DFT results

TmP5(10-1) [P2_1/m], terminated by 2 P, with TmP2 beneath / r2SCAN / electron work function: 5.02 eV
B2 GaNi(111) [Pm-3m], Ni-terminated, with Ga beneath / r2SCAN / electron work function: 4.55 eV
Mo3W4V4(80-1) [C2/m], Mo3W4V4-terminated, with Mo3W4V4 beneath / r2SCAN / electron work function: 4.76 eV
Nb6LuCl18(01-12) [R-3], terminated by 2 Cl, with Cl beneath / r²SCAN+rVV10 / electron work function: 5.25 eV
Ga2CuAsSe2(100) [I-4m2], Ga2CuAsSe2-terminated, with Ga2CuAsSe2 beneath / r2SCAN / electron work function: 4.37 eV
Ir2CaP2(10-11) [P3_221], Ir-terminated, with P beneath / r2SCAN / electron work function: 4.47 eV
Sn4Ag4Pr3(001) [Immm], terminated by a half-occupied layer of Pr, with 2 Ag beneath / r2SCAN / electron work function: 3.27 eV
V2CAs MAX phase(0001), terminated by a half-occupied layer of As, with V beneath / r2SCAN / electron work function: 5.46 eV